First-principles data

Q: What does r2SCAN+rVV10 give for As₂CaS₄ in P1?
A: The calculated bandgap energy is 1.44 eV.

Task: estimate the DFT-r2SCAN result for La₄SiSn₂ in C2/m.
Answer: calculated bandgap energy 0.00 eV

Task: estimate the DFT-HSE06 result for BaBi in C2/m.
Answer: calculated bandgap energy 0.00 eV

Q: What does r2SCAN+U give for Ba₃O₉PuU₂ in Cm?
A: The calculated bandgap energy is 0.77 eV.

Task: estimate the r2SCAN+U result for Br₂Fe₂O in Fddd.
Answer: calculated bandgap energy 2.64 eV

Task: estimate the DFT-HSE06 result for AgLiS₄Tl₂ in I-4.
Answer: calculated bandgap energy 1.28 eV

Task: estimate the DFT-HSE06 result for LiRaS₃Y in Cmcm.
Answer: calculated bandgap energy 2.86 eV

Q: What does DFT-r2SCAN give for Ca₂GaPd₃ in R-3m?
A: The calculated bandgap energy is 0.00 eV.

Q: What does DFT-r2SCAN give for Cd₂MgO₆U in P2₁/c?
A: The calculated bandgap energy is 1.97 eV.

In the lab, NbO2 (I41/a) shows a band gap of 0.88 eV.
Q: What does DFT-r2SCAN give for NbO2 in Pbca?
A: The calculated bandgap energy is 0.00 eV.

Q: What does DFT-r2SCAN give for Hf₂MnS₄ in C2/m?
A: The calculated bandgap energy is 0.00 eV.

Task: estimate the GW (G0W0 from r2SCAN) result for Ca₂O₆SbSc in P2₁/c.
Answer: calculated bandgap energy 6.68 eV

Q: What does DFT-HSE06 give for BaK₂Se₄U in P2/m?
A: The calculated bandgap energy is 2.29 eV.

Q: What does DFT-HSE06 give for Ag3NbO4 in Pmn21?
A: The calculated bandgap energy is 2.50 eV.

Task: estimate the DFT-HSE06 result for Tutton salt Tl₂Ni(SeO₄)₂·6H₂O.
Answer: calculated bandgap energy 5.32 eV

Q: What does DFT-r2SCAN give for BaCa2Cu2Ge2 in R-3m?
A: The calculated bandgap energy is 0.00 eV.